a-TiO2 with a surface OH coverage of 4.1 per nm², reaction [C6H5N]H* + Ti(NMe2)4 → [C6H5N]Ti(NMe2)3* + HNMe2 (Ti(NMe2)4 = tetrakis(dimethylamido)titanium) at a full inhibitor layer of aniline (bound by aniline + OH* → C6H6N* + H2O; 2.7 per nm²), simulation cell cross-section 1.46 nm²
functional: r2SCAN+rVV10
remark: one patch of a glass that a learned potential made
shorter forming-or-breaking H-N distance at the TS: 1.19 Å
longer of the two reacting H-N distances at the TS: 1.41 Å
shorter forming-or-breaking Ti-N distance at the TS: 2.10 Å
longer of the two reacting Ti-N distances at the TS: 2.56 Å

bare Ru(0001) slab, reaction [C5H6O2]H* + Ti(NMe2)4 → [C5H6O2]Ti(NMe2)3* + HNMe2 (Ti(NMe2)4 = tetrakis(dimethylamido)titanium) at a full inhibitor layer of acetylacetone (enol) (bound by Hacac → C5H7O2* + ½ H2; 2.5 per nm²), simulation cell cross-section 1.57 nm²
functional: r2SCAN+rVV10
d(H–N) of the reacting pair at the TS: 1.34 Å
d(Ti–O) of the reacting pair at the TS: 3.75 Å
d(O–H) of the reacting pair at the TS: 1.20 Å
d(Ti–N) of the reacting pair at the TS: 2.03 Å